Task: estimate the r2SCAN on HSE06 geometries result for Sn incorporated on the Hf sublattice in monoclinic HfO2 (charge +1, spin 1/2, about C1 symmetry, nucleus: Hf with 7 O at 2.04 to 2.24 Å, 2.24 Å from the atom with the most spin) (remark: the isotropic part lacks core polarization).
Answer: isotropic component of the ¹⁷⁷Hf hyperfine tensor -13.0 MHz and axial hyperfine constant b of hafnium-177 with A∥ = a + 2b -0.56 MHz